Q: What does DFT (r2SCAN) give for an In atom (neighbours O at 2.03, 2.13, 2.14, 2.14 and 2.59 Å; nearest metal In at 3.15 Å; 5.29 Å from the defect) at an O vacancy holding one H (charge 0; as H on metal; the missing O was bonded to 2 In, 1 Ga and 1 Zn; nearest metals Ga at 1.8 Å, Zn at 1.8 Å, In at 2.3 Å, In at 3.5 Å and In at 3.6 Å) in melt-quenched amorphous InGaZnO4 (quench rate 270 K/ps) (remark: a learned potential made the glass; this form is never the stable one in HSE06)?
A: The net s spin on the atom (in its PAW sphere) is 0.010 electrons, the net p spin on the atom (in its PAW sphere) is 0.013 electrons and the net d spin on the atom (in its PAW sphere) is 0.008 electrons.

Q: What does r2SCAN ΔSCF on r2SCAN+rVV10 geometries give for a C atom (in C7H10HfN; bonded to H, 2 C and Hf; one of 5 alike) of the adsorbed product of the step O-Hf(C5H5)(NMe2)2* → O-Hf(C5H5)(NMeCH2)* + HNMe2 (earlier: HfCp(NMe2)3 binds at O-H and loses NMe2 as HNMe2) on α-cristobalite SiO2(101) with 4.9 single silanols per nm² (coverage 0.61 per nm²) (remark: its lab check passed, but had no case like this; the product may have lower forms)?
A: The core-level C 1s binding energy (from the vacuum level of the adsorbate-free surface, calibrated to one measured line) is 289.86 eV.

Q: What does HISS give for the O interstitial next to the H interstitial in silicon-I (net magnetization 0 μB (q = +1), 1 μB (q = 0)) (remark: one charge is never the lowest (negative U); this method missed its lab check)?
A: The transition level above valence band (+1/0) is 1.23 eV and the transition level below conduction band (+1/0) is 0.20 eV.

Q: What does ωB97M-V//r2SCAN+rVV10 give for the reaction Hf* + 4 F* + HNMe2(g) → Hf vacancy + HfF3(NMe2)(g) + HF(g) at a top Hf atom (originally bonded to already come out onto the surface, 6.3 Å from its site, and has 6 F) on m-HfO2(-111) fluorinated to 18.3 F per nm² (on a reconstructed surface, cell area 1.31 nm²) (remark: r2SCAN+rVV10 missed its lab check on which materials etch; the surface has many rebuilt forms, and lower ones may exist; the surface is metastable, as it has a lower form)?
A: The overall reaction energy per atom removed is 4.04 eV.

Task: estimate the hybrid DFT (HSE06) result for a gallium–arsenic divacancy in zinc-blende gallium arsenide in F-43m (charge +1, spin 1/2, about Cs symmetry, nucleus: Ga with 4 As at 2.45 to 2.47 Å, 2.45 Å from the atom with the most spin) (remark: sensitive to the k-mesh; the isotropic part lacks core polarization).
Answer: isotropic ⁶⁹Ga hyperfine coupling a -53.3 MHz and axial ⁶⁹Ga hyperfine coupling b (A∥ = a + 2b) 2.93 MHz

Q: What does r2SCAN+rVV10 give for an inhibitor layer of hexamethyldisilazane (bound by SiMe3(NHSiMe3) → Si2C6H18N* + ½ H2) on bare Ru(0001) (1.57 nm² cell, 0.6 molecules per nm²)?
A: The fraction of the surface covered by the molecules' van der Waals spheres is 0.33, the diameter of the widest opening is 7.2 Å and the mean height of the molecules' top atoms above the surface is 5.8 Å.

Task: estimate the PBE0-D3(BJ)//ωB97X-D3(BJ) result for the gas-phase dissociative ionization e⁻ + TeMe(SMe) → Te(SMe)⁺ + CH3 + 2 e⁻ (remark: not checked against measurements; a ground state's spin is unsure).
Answer: thermochemical threshold energy at 0 K 10.25 eV

Task: estimate the r2SCAN+rVV10//rev-vdW-DF2 result for F atom transfer from adsorbed Al(C2H5)F to the Al-terminated Al3Ti(110) surface, leaving Al(C2H5)* (remark: this method puts whole depositions too far uphill).
Answer: reaction energy (each species adsorbed separately) 0.48 eV

Task: estimate the PBE0-D3(BJ)//ωB97X-D3(BJ) result for the gas-phase dissociative ionization e⁻ + Ru(CO)4(NMe3) → Ru(CO)3(NMe3)⁺ + CO + 2 e⁻ (remark: not checked against measurements).
Answer: thermochemical threshold energy at 0 K 7.87 eV

Task: estimate the DFT (LDA) result for silicon-doped ZrO2 in the polar Pca2_1 phase, Si on 6.25% of cation sites ((001) film with εxx = εyy = -2% in the film plane, one quasirandom Zr30Si2O64 supercell, monodomain, index 1 for the long axis, index 3 for the polarization direction relative to fluorite) (remark: not checked against measurements; functionals disagree widely).
Answer: piezoelectric constant e33 -1.96 C/m²

Task: estimate the ωB97X-D3(BJ) result for gaseous Os(OH)4⁻ (quartet, anion of: tetrahydroxoosmium).
Answer: Os-O distance (center to ligand) 1.967 Å, smallest O-Os-O angle 90 degrees and largest O-Os-O angle 180 degrees

Q: What does r2SCAN + T-matrix and Boltzmann transport give for a vanadium substitutional in diamond (carbon) (q = -1, S = 2/2, without phonon–carrier scattering, n_def = 1×10²⁰ cm⁻³) (remark: this method missed its lab check on dopants that give free carriers; leaves out scattering by the defect's spin or reorientation)?
A: The mean phonon-defect scattering rate from the force-constant change alone (4 THz) is 0.58 ns⁻¹, the mean phonon-defect scattering rate from the force-constant change alone (6 THz) is 3.4 ns⁻¹, the mean phonon-defect scattering rate from the force-constant change alone (8 THz) is 15 ns⁻¹, the mean phonon-defect scattering rate from the force-constant change alone (12 THz) is 350 ns⁻¹, the mean phonon-defect scattering rate from the force-constant change alone (16 THz) is 180 ns⁻¹ and the mean phonon-defect scattering rate from the force-constant change alone (24 THz) is 110 ns⁻¹.

Q: What does ωB97X-D3(BJ) give for gaseous MoF5(SH)⁺ (doublet, rearranged, cation of: pentafluoro(sulfanyl)molybdenum)?
A: The Hirshfeld charge on the Mo atom is 1.13 e, the least positive Hirshfeld charge on one F atom is -0.14 e, the most positive Hirshfeld charge on one F atom is -0.03 e, the Hirshfeld spin population on the Mo atom is 0.78, the lowest Hirshfeld spin population on one F atom is 0.00 and the highest Hirshfeld spin population on one F atom is 0.09.

Q: What does one-shot HSE06 on r2SCAN+rVV10 orbitals and geometries give for a T-phase (P42/nmc) ZrO2 (101) film with 5 layers of metal ions and vacuum on both sides (uncapped and unpassivated, modeled in a 2×1 cell, hkl referred to a 3.6 × 3.6 × 5.2 Å unit cell) (remark: not checked against measurements)?
A: The surface energy (mean of both faces) is 1.16 J/m2, the energy relative to the bulk monoclinic (P21/c) phase is 425.6 meV per cation and the energy of the crystal that it was cut from relative to the bulk monoclinic (P21/c) phase is 96.6 meV per cation.

Task: estimate the B2GP-PLYP-D3(BJ)//ωB97X-D3(BJ) result for the gas-phase dissociative ionization e⁻ + SbH2Ph → SbHPh + H⁺ + 2 e⁻ (remark: not checked against measurements).
Answer: thermochemical threshold energy at 0 K 16.24 eV

Task: estimate the r2SCAN + Boltzmann transport with a constant mean free path result for SrNiIn4 in Cmcm (r2SCAN structure, axes a < c < b) (remark: this method missed its lab check; the bands' parts of the mean Hall coefficient nearly cancel, so unequal scattering could change even its sign).
Answer: apparent carrier density from the size of the mean Hall coefficient at 295 K 20.6 ×10²² cm⁻³ and Hall mobility at 295 K per nm of mean free path 0.186 cm²/(V s)